AlMnPS₃Si (space group P3m1) by r²SCAN+rVV10 → formation energy -0.88 eV/atom
InN₃Zn₃ (space group R3m) by r2SCAN meta-GGA → formation energy -0.01 eV/atom
F₈GeIr (space group P2/c) by r²SCAN+rVV10 → formation energy -2.07 eV/atom
Co₃Fe₃Si₂Ta₄ (space group P6̄m2) by r2SCAN meta-GGA → formation energy -0.39 eV/atom
HfMg₂O₆Sn (space group R3) by r²SCAN+U+rVV10 → formation energy -2.96 eV/atom
Sc2AlN3 (space group Pmn21) by r2SCAN meta-GGA → formation energy -1.92 eV/atom
Mg₂O₆PY (space group R3̄) by r²SCAN+rVV10 → formation energy -2.85 eV/atom
CuF₄Sc₂Te₂ (space group I4mm) by r²SCAN+rVV10 → formation energy -2.74 eV/atom